r2SCAN predicts that Tm$_3$Mg$_2$Al (space group P4/mmm) has a heat of formation of -0.2 eV per atom.